DFT results

formula; space group; case; functional; remark; result
dimerized silicon (100)-(2×1) with one Si–H bond per dimer atom; -; reaction Si-H* + SiH3(NSi2H6) → Si-SiH3* + disilazane (ligand exchange on a hydrogen-ended surface), lateral cell size 1.18 nm²; transition-state theory on HSE06-D3(BJ)//r2SCAN+rVV10; not checked against measurements; "log10 of the rate constant (s⁻¹) for reaction from the adsorbed state at 300 °C -1.7; log10 of the rate constant (s⁻¹) for reaction from the adsorbed state at 400 °C 0.3"
InGaZnO4 with an amorphous structure; -; "Zn atom (bonded to 3 O and 1 H; to 4 O without the defect; 1.68 Å from the defect) at interstitial H (charge -1; as H on metal; nearest metals Zn at 1.7 Å, Zn at 1.7 Å, In at 2.6 Å, Ga at 3.3 Å and Zn at 3.3 Å)"; LAK on r2SCAN geometries; "such values missed their lab check; a learned potential made the glass; usually not the lowest form at this charge"; zinc-67 quadrupolar coupling C_Q -10.8 MHz
dihafnium silicide; I4/mcm; -; DFT-HSE06; not checked against measurements; "Fermi surface area (both spin channels included) 14.1 Å⁻²; Fermi velocity averaged over the Fermi surface 6.36 ×10⁵ m/s; DOS at EF 0.299 states/(eV atom)"
reaction Ti(CH3NCH2)(N(CH3)2)* → Ti(N(CH3)2)* + CH3NCH2* on Al-terminated γ-TiAl(110); -; -; r2SCAN+rVV10//rev-vdW-DF2; "this method puts whole depositions too far uphill; the energy of spin polarization is rev-vdW-DF2's; the slab's lower magnetic state isn't used"; surface reaction energy ΔE, each adsorbate in its own cell 1.22 eV
tetragonal (P42/nmc) ZrO2 with uncompensated O vacancies on 1.56% of the O sites; -; unstrained Zr32O63 supercell; DFT (LDA); the same calculation in r2SCAN+rVV10 missed its lab check; energy relative to the polar orthorhombic Pca2_1 phase 8.1 meV per formula unit
gallium-doped wurtzite Al0.75Sc0.25N (16.7% of cation sites); -; (0001) film, +1% biaxial strain, Al28Sc12Ga8N48 SQS cell, homogeneous polarization switching via the h-BN-like structure; DFT-PBEsol; "the same calculation in r2SCAN+rVV10 missed its lab check; real films switch at far lower fields"; "ideal coercive field from the steepest point of the switching energy profile, forward 21.9 MV/cm; intrinsic coercive field for backward switching, from the steepest slope of the energy path 21.5 MV/cm"
solid In2O3; Ia-3; etch reaction 1/2 In2O3(s) + 3 HCl(g) + CO(g) → InCl3(CO)(g) + 1.5 H2O(g); rev-vdW-DF2//r2SCAN+rVV10; "only r2SCAN+rVV10 has a lab check's verdict; the last uptake includes an O atom's return to its site"; energy of the overall reaction per atom removed -0.66 eV
clean NiSi(010) (Pnma setting, b the shortest axis); -; "surface Ni atom (bonded to 4 Si, and to C of the adsorbate; 0.2 Å above the adsorbate-free surface's top heavy atom) beside reacted Cr(CO)6 (split into C5CrO5 (on Ni and Si) and CO (on Ni)), coverage 0.89 × 10¹⁴ cm⁻²"; PBEsol ΔSCF on r2SCAN+rVV10 geometries; "its lab check passed, but had no case like this; the thin slab distorts; the surface is metastable, as it has a lower form; other products may be lower"; Ni 2p3/2 binding energy shift relative to the substrate peak 0.02 eV
bare Mo(110) vs. amorphous Si3N4, NH2 and NH densities 4.3 and 4.3 nm⁻²; -; "initial uptake of MoCl5 after the inhibitor trichloro(propyl)silane (100 Pa; a full layer wherever it stays), precursor pressure at the surface 10 Pa"; transition-state theory on r2SCAN+rVV10 (no better than guessing on published processes); "this method missed its lab check on sticking probabilities; first steps on ideal surfaces, not a film's selectivity; one patch of a glass that a learned potential made; the limits are for a further step that takes 1 s or no time; the slab has a lower form; this approach missed its lab check on selectivity; uptake on Mo(110) is rough; uptake on Si3N4 is rough"; "lower bound on the base-10 logarithm of the uptake rate on Mo(110) relative to Si3N4 at 400 °C 13.5; upper estimate of log10 of the uptake rate on Mo(110) relative to Si3N4 at 400 °C 15.0"
polar o-HfO2 with 3.12% of the cations replaced by Mg and 1.56% of the O sites left vacant as compensation; -; (001) film, +3% biaxial strain, Hf31MgO63 SQS cell, homogeneous polarization switching via Pbcm with O crossing the cation planes; DFT-PBEsol; "the same calculation in r2SCAN+rVV10 missed its lab check; real films switch at far lower fields"; "ideal coercive field from the steepest point of the switching energy profile, forward 16.7 MV/cm; intrinsic coercive field for backward switching, from the steepest slope of the energy path 16.5 MV/cm"
h-BN; P63/mmc; Au on B's site; DD-RSH-CAM; -; "dNN(Au–N) at q = +1 1.92 Å; off-center displacement of Au (charge state +1) 1.26 Å; dNN(Au–N) at q = 0 2.06 Å; off-center displacement of Au (charge state 0) 1.23 Å; dNN(Au–N) at q = -1 2.13 Å; off-center displacement of Au (charge state -1) 1.24 Å"
a-InGaZnO (In:Ga:Zn = 2:2:1); -; In atom (bonded to 5 O at 2.02 to 2.44 Å), quenched structure 8, no defects; r2SCAN with semicore states; "such values missed their lab check, which had only other elements; a learned potential made the glass"; quadrupole coupling constant C_Q of ¹¹⁵In -372 MHz
a-SiOCN (11 at.% H, Si40O40N18C10H14 supercell); -; reaction Si-N + HF → Si-F + H-N of one molecule with one Si-N bond, for one 1.73 Å Si–N bond chosen for a low-energy transition state, attacked Si bonded to 2 O, 1 N and 1 C, leaving N bonded to 3 Si at 107° and 135° to that bond; r2SCAN+rVV10; "this method missed its lab check on reaction energies; the glass is a bond-switching model; the attacked bond doesn't fully break"; ΔEr with respect to the isolated gas molecule and the empty glass host (exothermic if < 0) -0.20 eV
the reaction 2 RuCp2(g) + 9 SiH2Cl2(g) → Ru2Si3(s) + 4 CpH(g) + 6 SiHCl3(g) + 4 H2(g); -; -; ωB97M-V with measured sublimation enthalpies and rev-vdW-DF2's formation energy of the solid; this method missed its lab check; ΔH_298K for the reaction -3.48 eV
β-Si3N4(0001) with mixed NH2 (6.0 per nm²) and NH (6.0 per nm²) termination; -; "reaction N-AlMeCl* + NH3 → N-AlCl(NH2)* + CH4 (co-reactant's ligand exchange; following N-H* + AlMe2Cl → N-AlMeCl* + CH4; the grafted Al is bonded to one N and two NH2 of the surface), lateral cell area of 1.50 nm²"; transition-state theory on RPBE//r2SCAN+rVV10; r2SCAN+rVV10 missed its lab check on barriers; "log10 r (r in s⁻¹ per free site), from the gas phase at 1 Torr and 100 °C -13.0; log10 r (r in s⁻¹ per free site), from the gas phase at 1 Torr and 200 °C -9.5; log10 r (r in s⁻¹ per free site), from the gas phase at 1 Torr and 300 °C -7.2; log10 r (r in s⁻¹ per free site), from the gas phase at 1 Torr and 400 °C -5.6"
Mo(110) with an adatom; -; reaction Mo(CO)* + CO(g) → Mo(CO)2* at the added Mo atom (originally bonded to 4 Mo), 1.75 nm² cell; RPBE//r2SCAN+rVV10; "not checked against measurements; a state may be metastable"; reaction energy of the ligand's uptake -1.80 eV
polar o-Hf0.5Zr0.5O2 with 18.8% of the cations replaced by Cr and 4.69% of the O sites left vacant as compensation; -; fully relaxed, single Hf13Zr13Cr6O61 SQS; r2SCAN+rVV10; -; "volume/cation 32.82 Å³; ⟨δ_polar⟩ of the anions from fluorite sites 0.194 Å; net spin moment per supercell from a spin-parallel start 18 Bohr magnetons"
Ge (Fd-3m) with In on 1.56% of the Ge sites (6.8×10²⁰ cm⁻³); -; periodic array of neutral dopants, at the undoped r2SCAN lattice, no spin-orbit coupling, conduction band edge taken at L; TASK on r2SCAN geometries; "the same calculation in HSE06 missed its lab check; the band edge that is followed isn't the host's outermost in this method"; calculated shift in band-gap energy when the undoped host is given as many holes, balanced by a uniform negative background charge 0.008 eV
OH-terminated amorphous HfO2 (6.7 OH/nm²); -; reaction O-H* + Ta(NMe2)5 → O-Ta(NMe2)4* + HNMe2 (first ligand exchange), lateral cell area of 1.19 nm²; HSE06-D3(BJ)//r2SCAN+rVV10; "not checked against measurements; one patch of a glass that a learned potential made"; "energy of the separated products relative to the separated reactants -1.80 eV; energy of the separated products relative to the separated reactants, at the best site found -2.24 eV; reaction energy from separated reactants to adsorbed products, before desorption -1.95 eV; energy cost of desorbing the gaseous product from the surface 0.15 eV"
baddeleyite (zirconium dioxide); -; substitutional ruthenium impurity at the zirconium site, total spin moment of 1 μB in the -1 charge state and 0 μB in the -2 charge state; HISS; such values missed their lab check; "Franck–Condon relaxation energy in charge state -1 after a vertical transition from charge state -2 0.99 eV; Huang–Rhys factor on the q = -1 potential energy surface, starting from the q = -2 structure 18; energy of the effective phonon mode at charge -1, 1D configuration coordinate for the -1/-2 transition 48 meV; Franck–Condon relaxation energy in charge state -2 after a vertical transition from charge state -1 0.94 eV; Huang–Rhys factor on the q = -2 potential energy surface, starting from the q = -1 structure 18; energy of the effective phonon mode at charge -2, 1D configuration coordinate for the -1/-2 transition 45 meV"
the aqueous cleavage of the Si-O bond of Si(CH3)(OH)2-OSiH3 (a cluster model of a low-k organosilicate) by H2SO4; -; 3 further explicit waters, etchant at 1 mol/L, its parts already together, associative path; B3LYP-D4/C-PCM; this method missed its lab check; Gibbs energy change at 25 °C on going from the structure at the foot of the ωB97M-V barrier to the one at its top 79.2 kJ/mol
reaction H2O* + Cl* → HCl* + OH* on Mo/Si-terminated tetragonal MoSi2(110); -; -; RPBE//rev-vdW-DF2; not checked against measurements; surface reaction energy ΔE, each adsorbate in its own cell 0.91 eV
H2 on the Ru/Si-terminated CsCl-type RuSi(110) surface; -; -; optB88-vdW//rev-vdW-DF2; the same calculation in rev-vdW-DF2 missed its lab check; adsorption energy E_ads (negative = bound) -0.26 eV
gas-phase reaction ZnMe(iBu) → ZnHMe + Me2C=CH2; -; -; r2SCAN-D4//PBE0-D3(BJ); not checked against measurements; enthalpy of activation at 298 K (one step) 158.6 kJ/mol